Simulation summary

Within LAK on r2SCAN geometries, a Zn atom (bonded to 4 O at 1.93 to 2.00 Å) in amorphous InGaZnO4 of low density (5.53 g/cm³) (defect-free, quenched sample 5) (remark: such values missed their lab check; a learned potential made the glass) is found to have a ⁶⁷Zn quadrupolar coupling constant C_Q of 21.0 MHz.
Within HSE06 on r2SCAN geometries, ZnO (space group P63mc) doped with 2.6×10²¹ cm⁻³ H (6.25% of the O sublattice) (periodic dopant array, charge state q = 0, cell fixed to the undoped r2SCAN lattice, local symmetry 3m, no SOC) (remark: this method missed its lab check; another form is close in energy, and other methods may prefer it) is found to have a calculated bandgap shift upon doping, measured between the host-like band edges of 0.250 eV.
the intermediate in the aqueous cleavage of the Si-H bond of SiH(SiH3)2-H (a cluster model of silicon) by water (4 further explicit waters, in pure water, associative path; at this point: adduct) was studied in ωB97M-V/SMD//B3LYP-D4, where its Wiberg bond order between the central Si and the leaving H equals 0.73, its IAO charge on the central Si atom equals 0.40 e, its net atomic charge of the leaving H from IAO population analysis equals -0.29 e and its WBI of the newly formed Si–O bond equals 0.34.
Within r2SCAN+SOC + Boltzmann transport with a constant mean free path, Hf4NiP [P4/mcc] (r2SCAN lattice parameters and atomic positions) (remark: the same calculation in r2SCAN missed its lab check; a component's sign depends on the scattering that is assumed) is found to have an ordinary Hall effect (OHE) coefficient in a weak a-axis magnetic field at 295 K (negative for electrons) of -0.341 ×10⁻¹⁰ m³/C, an ordinary part of the weak-field Hall coefficient at 295 K for H//c (RH < 0 if electron-like) of -6.86 ×10⁻¹⁰ m³/C and an orientation-averaged normal Hall coefficient at 295 K (low field, negative for n-type conduction) of -2.51 ×10⁻¹⁰ m³/C.
Within rev-vdW-DF2, Al(C2H5)2Cl* on Al/Ir-terminated IrAl(110) is found to have a ΔE_ZPE upon adsorption of 0.03 eV, a net Bader charge of the adsorbate of 0.32 e, a work function shift on adsorption at 1 adsorbate per 1.02 nm² of -0.32 eV and a maximum harmonic vibrational wavenumber of the adsorbate of 2997 cm-1.
The etch step HF(g) → F (on 2 Hf) + H (on 1 O) (HF splitting its H-F bond, starting over Hf and O) on bare m-HfO2(001) surface (in-plane supercell area: 1.06 nm2) was studied in HSE06-D3(BJ)//r2SCAN+rVV10 (remark: not checked against measurements; the surface is metastable, as it has a lower form), where its ΔE from the separated reactants to the product equals -1.70 eV.
Within ωB97M-V//r2SCAN+rVV10, the reaction O-H* + HfBr4 → O-HfBr3* + HBr (first ligand exchange) on hydroxylated α-Al2O3(0001) surface (15.3 bridging OH nm⁻²) (1.37 nm² simulation cell) (remark: r2SCAN+rVV10 missed its lab check on barriers; a lower path may exist) is found to have an activation energy with respect to the adsorbed reactant of 1.73 eV, an ETS relative to separated reactants of -1.23 eV and an Eb,rev referenced to the adsorbed products of 0.99 eV.
The reaction SiHCl3(g) → SiHCl2* + Cl* (dissociative adsorption) at the two atoms of one dimer (bare Si and bare Si) on Si(001)-(2×1) with all other surface sites capped by Br (2.36 nm² simulation cell) was studied in transition-state theory on HSE06-D3(BJ)//r2SCAN+rVV10 with a ωB97M-V cluster correction (remark: r2SCAN+rVV10 missed its lab check on barriers), where its log10 of the number of barrier crossings per second per free site from the gas at 1 Torr, 400 °C equals 2.8, its log10 of the number of barrier crossings per second per free site from the gas at 1 Torr, 600 °C equals 2.4, its log10 of the number of barrier crossings per second per free site from the gas at 1 Torr, 800 °C equals 2.2, its log10 of the number of barrier crossings per second per free site from the gas at 1 Torr, 1000 °C equals 2.1, its log10[k(400 °C)/s⁻¹], starting from the adsorbed state equals 8.9 and its log10[k(600 °C)/s⁻¹], starting from the adsorbed state equals 9.6.